1. InMgYSr (P4mm, tetragonal): DFT-r2SCAN imaginary part of the dielectric constant due to interband transitions at 3 eV 8.1, imaginary part of the dielectric constant due to interband transitions at 5 eV 3.6
2. Ag2BaBSe4 (I-42m, tetragonal): DFT-r2SCAN imaginary part of the dielectric constant due to interband transitions at 0.5 eV 17, imaginary part of the dielectric constant due to interband transitions at 0.75 eV 14, imaginary part of the dielectric constant due to interband transitions at 1 eV 6.0, imaginary part of the dielectric constant due to interband transitions at 1.25 eV 3.2, imaginary part of the dielectric constant due to interband transitions at 1.5 eV 3.0, imaginary part of the dielectric constant due to interband transitions at 2 eV 1.0